Computed values

the gas-phase dissociative electron attachment e⁻ + ZnH(SiH3) → Zn(SiH3)⁻ + H by B2GP-PLYP-D3(BJ)//ωB97X-D3(BJ) (remark: not checked against measurements) -> Eth (thermochemical, 0 K) 1.91 eV
the gas-phase ion-pair formation e⁻ + GaMe2(OAc) → GaMe(OAc)⁺ + CH3⁻ + e⁻ by PBE0-D3(BJ)//ωB97X-D3(BJ) (remark: not checked against measurements) -> Eth (thermochemical, 0 K) 9.64 eV
gas-phase ion-pair formation e⁻ + FeCpCl(CO) → FeCp(CO)⁺ + Cl⁻ + e⁻ by r2SCAN-D4//ωB97X-D3(BJ) (remark: not checked against measurements; a ground state's spin is unsure) -> Eth (thermochemical, 0 K) 7.32 eV
gas-phase ion-pair formation e⁻ + V(O)Me2 → VMe2⁺ (rearranged) + O⁻ + e⁻ by PBE0-D3(BJ)//ωB97X-D3(BJ) (remark: not checked against measurements) -> Eth (thermochemical, 0 K) 11.29 eV
the gas-phase dissociative electron attachment e⁻ + TaHF → TaF + H⁻ by r2SCAN-D4//ωB97X-D3(BJ) (remark: not checked against measurements; a ground state's spin is unsure) -> Eth (thermochemical, 0 K) 2.43 eV
gas-phase DEA reaction GeH3Cl + e⁻ → GeH3⁻ + Cl by B2GP-PLYP-D3(BJ)//ωB97X-D3(BJ) (remark: not checked against measurements) -> Eth (thermochemical, 0 K) 2.55 eV
gas-phase dissociative ionization e⁻ + As(NMe2)2 → As(NMe2) + NMe2⁺ + 2 e⁻ by r2SCAN-D4//ωB97X-D3(BJ) (remark: not checked against measurements; a ground state's spin is unsure; the ion is taken intact, though it has a lower isomer) -> Eth (thermochemical, 0 K) 10.78 eV
the gas-phase ion-pair formation e⁻ + TiCpMe → TiMe⁺ + Cp⁻ + e⁻ by CCSD(T)//ωB97X-D3(BJ) (remark: not checked against measurements) -> Eth (thermochemical, 0 K) 9.23 eV
gas-phase dissociative ionization e⁻ + Mo(NtBu)Br2 → MoBr2⁺ + NtBu + 2 e⁻ by PBE0-D3(BJ)//ωB97X-D3(BJ) (remark: not checked against measurements) -> Eth (thermochemical, 0 K) 13.21 eV
gas-phase ion-pair formation e⁻ + WF5(NEtMe) → WF5⁻ + NEtMe⁺ (rearranged) + e⁻ by B2GP-PLYP-D3(BJ)//ωB97X-D3(BJ) (remark: not checked against measurements) -> Eth (thermochemical, 0 K) 6.24 eV
the gas-phase dissociative ionization e⁻ + GeCl3(NHtBu) → GeCl3⁺ + NHtBu + 2 e⁻ by r2SCAN-D4//ωB97X-D3(BJ) (remark: not checked against measurements) -> Eth (thermochemical, 0 K) 11.67 eV
gas-phase ion-pair dissociation e⁻ + MnO2F → MnO2⁺ + F⁻ + e⁻ by B2GP-PLYP-D3(BJ)//ωB97X-D3(BJ) (remark: not checked against measurements; the double hybrid and the other functionals disagree; a ground state's spin is unsure; spin-contaminated; an electronic state is unsure) -> Eth (thermochemical, 0 K) 13.14 eV